Computed values

formula	space group	case	measured	theory	remark	computed bandgap energy [eV]
In5SnSb3Te	P1	-3.6% uniaxial strain along [010], other dimensions held	-	HSE06	-	0.35
Sr4Se3Te	I4/mmm	on the lattice of Ba4Se3Te	-	ωB97X	-	7.10
tetragonal BaRh<sub>2</sub>Sn<sub>2</sub>	No. 139	-	-	PBEsol	-	0.00
tetragonal BaO2	I4/mmm	-	-	HSE06	-	3.90
Na2InBiCl6	R3	-	-	PBEsol	-	2.69
rhombohedral CuInO<sub>2</sub>	No. 166	in the unit cell of CuTlO<sub>2</sub>	-	r2SCAN	-	0.29
orthorhombic Ga<sub>2</sub>SSe<sub>2</sub>	No. 44	-	-	WC	-	1.17
tetragonal ScPt<sub>6</sub>In	No. 123	-	-	r2SCAN+SOC	-	0.00
trigonal SnCdTe<sub>2</sub>	No. 156	(0001)-plane biaxial strain: +3%	-	r2SCAN+rVV10	-	0.18
tetragonal V<sub>2</sub>Pd<sub>5</sub>Pt	No. 139	-	-	HSE03	not the ground state	0.00
S	Cmcm	at 2 GPa	S (native sulfur, Fddd) at ambient pressure: band gap = 2.6 eV (approximate)	TPSSh	-	1.62
tetragonal TiSi	No. 123	-	TiSi (Pnma): band gap = 0 eV (metallic, no gap)	HSE12+SOC	-	0.00
wolframite-type InVO<sub>4</sub>	-	-	-	HSE06	-	3.03
PtNiCoAl3	P4mm	-	-	SCAN	-	0.00
rhombohedral CaSb<sub>2</sub>HfO<sub>6</sub>	No. 146	in the unit cell of CaSb<sub>2</sub>TiO<sub>6</sub>	-	HSEsol	-	3.96
zincblende BP	-	biaxially strained by -3.6% in the (111) plane, cell otherwise fixed	unstrained BP (zinc blende, F-43m): band gap = 2.0 eV	WC	-	0.83